Simulation summary

Within HSE06 ΔSCF on r²SCAN+rVV10 geometries, a C atom (in C6H19HfN4; bonded to 2 H, N and C; one of 2 alike) of the adsorbed product of the step O-Hf(NEtMe)3* + N2H4 → O-Hf(NEtMe)2(NHNH2)* + HNEtMe (earlier: Hf(NEtMe)4 binds at O-H and loses NEtMe as HNEtMe) on α-cristobalite SiO2(101) with 4.9 single silanols per nm² (coverage 0.61 per nm²) (remark: not checked against measurements; the product may have lower forms) is found to have a XPS chemical shift of C 1s vs. C bonded to 2 H, N and C in Hf(NEtMe)4(g) of -0.07 eV.
Within r²SCAN+rVV10//rev-vdW-DF2, the reaction CH3C(CH2)OH* → CH3C(CH)OH* + H* on Rh(111) (remark: the same calculation in rev-vdW-DF2 missed its lab check; the slab's lower magnetic state isn't used) is found to have an energy barrier for the surface reaction from the adsorbed initial state of 0.32 eV and an E_TS relative to the gas-phase reactant of -1.33 eV.
a substitutional chlorine impurity (Cl_O) in amorphous In-Ga-Zn-O of composition In:Ga:Zn = 2:1:2 (Fermi level at the conduction band minimum, against ½Cl2 and ½O2) was studied in DD-PBE0 (remark: a learned potential made the glass; not checked against measurements; some of its traps are shallow in r2SCAN, and may ionise in a larger cell), where its standard deviation of the formation energy over sites, charge state -1 equals 1.5 eV.
The reaction O-H* + HfCp(NMe2)3 → O-Hf(C5H5)(NMe2)2* + HNMe2 (HfCp(NMe2)3 = (cyclopentadienyl)tris(dimethylamido)hafnium) at a full inhibitor layer of butylphosphonic acid (bound by BuPO3H2 + OH* → PC4H10O3* + H2O; 3.3 per nm²) on amorphous HfO2 with 6.7 OH per nm² (1.19 nm² cell, gas at 10 Pa) was studied in transition-state theory on ωB97M-V//r²SCAN+rVV10 (remark: not checked against measurements; from a constrained structure, not a true saddle; one patch of a glass that a learned potential made; the final products' energy is unknown; with estimated vibrations), where its log10 of the net rate per site in s⁻¹ at 150 °C, ignoring competing reactions equals -52.1, its log10 of the net rate per site in s⁻¹ at 250 °C, ignoring competing reactions equals -43.5 and its log10 of the net rate per site in s⁻¹ at 350 °C, ignoring competing reactions equals -37.7.
yttrium-doped wurtzite GaN (8.33% of cation sites) ((0001) film at 0% biaxial strain, one quasi-random Ga44Y4N48 cell, uniform polarization reversal through the layered hexagonal structure) was studied in PBEsol, where its half the switched polarization along c equals 127.0 μC/cm².
Within PW6B95-D3(BJ)//ωB97X-D3(BJ), the gas-phase reaction HfCpCl3 + cyclo[OSiH2OSiH2OSiH2] → Hf(OSiH2OSiH2OSiH2(cyclo[CHCHCHCHCH]))Cl3 (second reactant: a molecular model of a siloxane ring of three Si; surface modeled: silica) (remark: not checked against measurements; the new group bends back onto the metal, which a surface may not allow) is found to have an enthalpy of reaction at 298 K of 57.8 kJ/mol.
Within r²SCAN, Si substituting for Co at the coincidence interface of B20 CoSi(001) with Ti-terminated TiN(111) (one antisite atom per 1.15 nm², matched at 6:15 surface cells, rotated by 0°, TiN strained by 1.5% and -2.4%) (remark: not checked against measurements; an idealized interface, with no sites tried inside the TiN; the host has moments that may be an artifact; the interface was relaxed in a higher electronic state; the conductor would break within itself first) is found to have an antisite segregation energy to the free CoSi fracture surface relative to a substitutional site in bulk CoSi (negative if bound) of -2.49 eV.
The reaction [C2H3O2]* + Ru(EtCp)2 → EtCp* + [C2H3O2]Ru(EtCp)* (Ru(EtCp)2 = bis(ethylcyclopentadienyl)ruthenium) at a full inhibitor layer of acetic acid (bound by AcOH + OH* → C2H3O2* + H2O; 5.4 per nm²) on amorphous Al2O3 with 7.2×10¹⁴ OH/cm² (1.11 nm² cell, gas at 10 Pa) was studied in transition-state theory on rev-vdW-DF2//r²SCAN+rVV10 (remark: not checked against measurements; crowded by its periodic images; from a constrained structure, not a true saddle; one patch of a glass that a learned potential made; the final products' energy is unknown; the reference layer relaxed to a lower form; the slab has a lower form; with estimated vibrations), where its log10 of the net rate per site in s⁻¹ at 150 °C, ignoring competing reactions equals -56.3, its log10 of the net rate per site in s⁻¹ at 250 °C, ignoring competing reactions equals -46.0 and its log10 of the net rate per site in s⁻¹ at 350 °C, ignoring competing reactions equals -39.0.